Formula  Space group  Theory  Result
ordered SrZr₀.₅Ti₀.₅O₃  P2₁/c, #14  r²SCAN  formation energy -3.51 eV atom⁻¹
Ge2Se3  Cmc21  r2SCAN+rVV10  formation energy -0.12 eV atom⁻¹
scheelite-type lutetium orthovanadate  I4₁/a, #88  GGA-PBEsol  magnetic moment 0.00 Bohr magnetons per atom
Cd₃PI₃  Pmm2, #25  r2SCAN with spin-orbit coupling  spin splitting at the top of the valence band with the r2SCAN meta-GGA 0.000 meV; Rashba parameter at the VBM (r2SCAN) 0.02 eV Å; conduction-band-edge spin splitting calculated with r²SCAN 1 meV; Rashba coupling strength α_R at the bottom of the conduction band in r2SCAN 0.11 eV Å; r²SCAN single-axis weight of the spin polarisation at the bottom of the conduction band 60 %
CsGaH₄  P2₁3, #198  r²SCAN  theoretical density 2.91 g/cc; atomization energy per atom 2.40 eV atom⁻¹
RbZnAlP₂  P6₃mc, #186  r²SCAN  calculated band gap 1.36 eV
KAuSe₂  P4/mbm, #127  r2SCAN+rVV10  theoretical density 6.09 g/cc; E_compound − E_competing phases -54 meV per atom; atomization energy per atom 3.22 eV atom⁻¹
LiAu₅  P6̄2m, #189  phonons alone in PBEsol, at 300 K  electron mean free path at 300 K 21.5 nm
CdAs  Pbca, #61  r2SCAN+rVV10, averaged at 300 K  average effective mass of holes 0.35 m0
Cs₂SnSb₂  Ibam, #72  r2SCAN+rVV10  theoretical density 4.49 g/cc; E_compound − E_competing phases -3 meV per atom; atomization energy per atom 2.65 eV atom⁻¹
PbLa₂Se₄  I4̄2d, #122  HSE  volume per atom 27.1 Å3/atom
Hf₅Si₃N  Cmcm, #63  r2SCAN+rVV10  formation energy -1.04 eV atom⁻¹
Cu2BeI4  I-42m  r2SCAN+rVV10  volume per atom 28.8 Å3/atom
Rb₂HfBr₆  P6₃mc, #186  r2SCAN+rVV10  m_h* along the heaviest direction 2.57 m0; splitting between the top two valence bands at the VBM 0.02 eV; minimum interband spacing to the next-higher band over near-edge electron states 0.00 eV; minimum VB1–VB2 splitting over states near the VBM 0.00 eV; max(⟨m_e*⟩, ⟨m_h*⟩) 2.90 m0; electron–hole mass asymmetry (larger mean mass divided by smaller) 1.25
RhSeBr  P63mc  optB86b-vdW  volume per atom 22.4 Å3/atom
KZn2As2  P-3m1  r2SCAN+rVV10  formation energy -0.39 eV atom⁻¹